Task: estimate the HSE result for EuMn2O3 [P-3m1].
Answer: calculated smallest valence-to-conduction band separation at the same k-point 0.99 eV

Task: estimate the r²SCAN+rVV10 result for Ba₃AlO [Pm3̄m].
Answer: atomic volume 32 Å^3/atom